DFT results

[r²SCAN+rVV10] hexagonal MoTe2 (molybdenum ditelluride) (space group No. 187) (remark: doubtful): mean electron mass = 0.60 m_e